ordered Hf0.25Zr0.75Se2 (space group R-3m), isolated sheet, 1 ML
functional: HSE06+D3
CBM effective mass: 0.35 m₀

YBO2Se (space group Cmc2_1)
functional: DFT (PBEsol)
CBM effective mass: 1.47 m₀

Ca2TiPb3O10 (space group P-1)
functional: DFT (PBEsol)
CBM effective mass: 0.31 m₀

B5P2AsBi2 (space group P1)
functional: HSE03
CBM effective mass: 0.26 m₀

ordered Mg0.25Cd0.75Se0.25S0.25Te0.5 (space group Cm)
functional: TM
CBM effective mass: 0.12 m₀

ordered CdSe0.25Te0.75 (space group Amm2)
functional: GLLB-SC
CBM effective mass: 0.08 m₀

La2TaNbO8 (space group C2)
functional: hybrid DFT (HSE06)
remark: doubtful
CBM effective mass: 1.14 m₀

CoPTe (space group Pbca)
functional: HSEsol
CBM effective mass: 1.01 m₀

SnZr2Hf2S10 (space group C2/m), isolated sheet, 2-layer
functional: DFT (r2SCAN)
CBM effective mass: 0.46 m₀

LaNa2SbTeS3 (space group Pm)
functional: r²SCAN+D3(BJ)-ATM
remark: doubtful
CBM effective mass: 0.32 m₀

ordered Cd0.25Zn0.125Hg0.625S0.25Te0.75 (space group Cm)
functional: SOGGA11
CBM effective mass: 0.07 m₀

InYSe2S (space group Cm)
functional: optB88-vdW
CBM effective mass: 0.16 m₀

BiGaPt2Zr2 (space group I-42d)
functional: DFT (PBEsol)
CBM effective mass: 0.82 m₀

GaNa2BO4 (space group I-4)
functional: HSE03
CBM effective mass: 0.44 m₀

LiNbO3-type magnesium titanate (space group R3c)
functional: r²SCAN+D3(BJ)
CBM effective mass: 1.89 m₀

Hg2MgTe3 (space group Cmc2_1)
functional: r²SCAN+SOC
CBM effective mass: 0.06 m₀

Ba2Mg2SiGe (space group Pmc21)
functional: mBEEF
CBM effective mass: 2.03 m₀

AuSc3O6 (space group P-1)
functional: DFT (PBEsol)
CBM effective mass: 1.71 m₀

SnHf4S10 (space group C2/m)
functional: rev-vdW-DF2
CBM effective mass: 0.52 m₀

ordered BaCd0.5Zn0.5OS (space group P3m1)
functional: r²SCAN+rVV10
CBM effective mass: 0.27 m₀

SnTeS4 (space group C2/m), isolated sheet, 3-layer
functional: r²SCAN+D3(BJ)
remark: doubtful
CBM effective mass: 0.41 m₀

AlCoLa2O6 (space group R-3)
functional: PBEsol+SOC
CBM effective mass: 1.46 m₀

ordered ZrRhSb0.75As0.25 (space group P-43m)
functional: DFT (PBEsol)
remark: doubtful: two programs disagree under PBEsol
CBM effective mass: 1.29 m₀

PtSnS2Se2 (space group Cm)
functional: TASK
CBM effective mass: 0.48 m₀

ordered Sc0.5In0.5N (space group P3m1)
functional: r²SCAN+D3(BJ)-ATM
CBM effective mass: 0.23 m₀

ordered PbS0.2Se0.4Te0.4 (space group Imm2)
functional: DFT (LDA)
remark: doubtful
CBM effective mass: 0.14 m₀

CdHgZn6Se8 (space group Cm)
functional: DFT (PBEsol)
CBM effective mass: 0.06 m₀

NiBe3Mg3O8 (space group C2/m)
functional: DFT (PBEsol)
remark: doubtful
CBM effective mass: 0.89 m₀

ordered InSe0.75S0.25 (space group P2/m), isolated sheet, 1 ML
functional: HSE06+D3
CBM effective mass: 0.20 m₀

TiSi2C3 (space group P3m1)
functional: DFT (r2SCAN)
remark: doubtful
CBM effective mass: 0.78 m₀

MnCa2I6 (space group P-31m)
functional: r²SCAN+rVV10
remark: doubtful
CBM effective mass: 1.64 m₀

ordered CdSe0.8Te0.2 (space group I-4)
functional: r²SCAN+D3(BJ)
CBM effective mass: 0.09 m₀